Computed values

We ran ωB97X-D3(BJ) on the gas-phase formation of SiCl₃OC(CH₃)(O) and HCl from SiCl₄ and CH₃C(O)OH by protonolysis and found that its singlet TS entropy relative to isolated reactants (T = 298 K, p = 1 bar) is -170.1 J/(mol K) and its zero-point vibrational energy contribution to the enthalpy of activation from separated reactants along the singlet path is -5.7 kJ mol⁻¹.
When the first transition state in the aqueous cleavage of the Si-H bond of Si(OH)3-H by HF2⁻ with NH4⁺ (3 further explicit waters, etchant at 1 mol/L, its parts already together, associative path; at this point: Si-F forms) is calculated with B3LYP-D4/C-PCM, the Si–H_LG distance (LG: leaving group) is 1.466 Å, the magnitude of the imaginary frequency ν‡ is 151 cm^-1, the forming Si–F bond distance is 2.259 Å and the bond angle between the attacking and departing groups is 79 degrees.
When the aqueous conversion of [Ga(CH2N5)(CH3N5)(OH)2(H2O)] (trigonal bipyramidal, singlet, ligand bound by 2 ring N, protonated at ring N) to [Ga(CH2N5)(CH3N5)(OH)2] (tetrahedral, singlet, ligand bound by 2 ring N, protonated at ring N) (balanced by liquid water; ligand, in any protonation state: 5-aminotetrazolate) is calculated with PBE0-D3(BJ)/SMD//B3LYP-D4 with no outer waters (remark: not checked against measurements), the standard Gibbs energy change (ΔG°, 25 °C) is -13.7 kJ mol⁻¹.
When rutile TiO₂ with 3 substitutional B_Ti and 1 interstitial B in 12 formula units (energetically most favorable arrangement found, stress-free (P1), referred to the ideal rutile cell with a ≤ b) is calculated with LDA (remark: not checked against measurements; the rutile cell is partly reconstructed; the rutile cell can't hold a distortion that may lower it; the cell is polar, so this may be a frozen ferroelectric's response; undoped rutile TiO2 comes out much too soft; includes local shifts around the defects), the P_ion (formal charges) is 40.0 μC cm⁻².
When the reaction O-Nb(OEt)4* + H2O → O-Nb(OH)(OEt)3* + EtOH (co-reactant's ligand exchange; following O-H* + Nb(OEt)5 → O-Nb(OEt)4* + EtOH; the grafted Nb is bonded to one O and one OH of the surface) on α-cristobalite SiO₂(101) surface with 4.9 single silanol groups/nm² (lateral cell size 1.63 nm²) is calculated with transition-state theory on RPBE//r2SCAN+rVV10 (remark: r2SCAN+rVV10 missed its lab check on barriers; the products lie above the transition state), the log10 of the reaction rate per free site (s⁻¹) from the gas phase at 1 Torr and 400 °C is 2.3, the log10 of the rate constant (s⁻¹) for reaction from the adsorbed state at 100 °C is 10.8, the log10 of the rate constant (s⁻¹) for reaction from the adsorbed state at 200 °C is 11.2, the log10 of the rate constant (s⁻¹) for reaction from the adsorbed state at 300 °C is 11.4 and the log10 of the rate constant (s⁻¹) for reaction from the adsorbed state at 400 °C is 11.5.
When a surface N atom (bonded to H and 3 Ti, and to Ti of the adsorbate; level with the adsorbate-free surface's top heavy atom; one of 2 alike) beside the adsorbed product of the step N-Ti(NEtMe)3* + NH3 → N-Ti(NH2)(NEtMe)2* + HNEtMe (earlier: Ti(NEtMe)4 binds at N-H and loses NEtMe as HNEtMe) on (111) surface of TiN with a full NH overlayer where the next nitrogen layer would lie (surface coverage 1.08 nm⁻²) is calculated with r2SCAN ΔSCF on r2SCAN+rVV10 geometries (remark: its lab check passed, but had no case like this; an idealized termination; the product may have lower forms), the N 1s BE (vs. E_F, one-point calibration to experiment) is 396.72 eV, the binding energy offset of the nitrogen 1s photoemission peak from the substrate's own peak is -0.50 eV, the initial-state contribution to the N 1s core-level shift relative to the substrate peak is -0.95 eV and the screening component of the substrate-referenced nitrogen 1s binding-energy shift is 0.45 eV.
We ran harmonic transition-state theory on optB88-vdW//rev-vdW-DF2 on the reaction Rh(acac)(CO)2* + H* → Rh(CO)2* + Hacac* on Rh(100) (Hacac: acetylacetone (enol), acac: acetylacetonate) (remark: the same calculation in rev-vdW-DF2 missed its lab check on barriers; DFT didn't follow the whole path) and found that its log10(k_f/s⁻¹) at 200 °C, per site at unit coverages is -1.9, its log10(k_f/s⁻¹) at 300 °C, per site at unit coverages is 0.9, its log10(k_f/s⁻¹) at 400 °C, per site at unit coverages is 2.8 and its log10 of the reverse rate coefficient in s⁻¹ per surface site at 300 °C, for unit coverages of the reacting species is 2.9.
We ran r2SCAN ΔSCF on r2SCAN+rVV10 geometries on a C atom (in C2H6Al; bonded to 3 H and Al; one of 2 alike) of the adsorbed product of the step AlMe3 → AlMe2* + Me* on clean Au(111) surface (surface coverage 0.86 nm⁻²) (remark: its lab check passed, but had no case like this; the real surface's full reconstruction is left out; the product may have lower forms) and found that its C 1s BE (vs. E_F, one-point calibration to experiment) is 282.75 eV.
When one impact of a neutral 35 eV Ar atom on Si0.5Ge0.5(100)-(2×1), with one Cl on each dimer atom (incident along the normal, aimed at a point 0.1 Å from the highest Si atom, on a line that passes 0.64 Å from Cl 1.9 Å above the top and 0.10 Å from Si at the top, slab at 0 K, at the moment of the greatest force on the projectile) is calculated with r2SCAN+rVV10 on r2SCAN geometries (remark: not checked against measurements; one trajectory, not a mean), the potential energy referenced to the undisturbed surface and a distant projectile is 15.41 eV.
When a Si atom (bonded to 1 H at 1.78 Å and 4 C at 1.89 to 1.95 Å; bonded to the added H; 6.8 Å into the 4H-SiC from the interface) at interstitial H (charge -1; 6.8 Å into the 4H-SiC from the interface) in a stack of N-incorporated SiO₂ on 4H-SiC(112̄0) is calculated with HSE06 ΔSCF (remark: atoms' shifts narrowly missed their lab check; one small model of the interface; the frozen core made Si's shifts 12% too large in test molecules), the E_B(Si 2p) − ⟨E_B⟩(Si 2p inside defect-free 4H-SiC) is -0.54 eV.
When one impact of a neutral 25 eV Kr atom on Si(100)-(2×1) with Br-saturated dimers (1 Br on each dimer Si) (straight down the normal, aimed 0.93 Å off the Br atom sitting 2.1 Å above the top and 0.70 Å off the Si atom at the top, slab at 0 K) is calculated with r2SCAN molecular dynamics (remark: not checked against measurements; one trajectory, not a mean), the kinetic energy retained by the reflected krypton is 1.67 eV, the retained energy fraction of reflected Kr is 6.7 %, the final polar angle of the scattered Kr atom relative to the surface normal is 13 degrees and the angle between the incident and final velocities of the scattered Kr is 167 degrees.
We ran r2SCAN with semicore states on an O atom (bonded to 4 In at 2.13 to 2.26 Å) in amorphous In-Zn oxide (In:Zn = 5:1) (defect-free, quenched sample 3) (remark: such values missed their lab check; a learned potential made the glass) and found that its ¹⁷O quadrupolar coupling constant C_Q is 2.52 MHz.